First-principles data

InGaZnO4 with an amorphous structure, In atom (bonded to 6 O at 2.11 to 2.56 Å), melt-quench model no. 5, without defects by HSE06 on r2SCAN geometries (remark: such values missed their lab check, which had only other elements; a learned potential made the glass) → C_Q (e²qQ/h) of ¹¹⁵In 150 MHz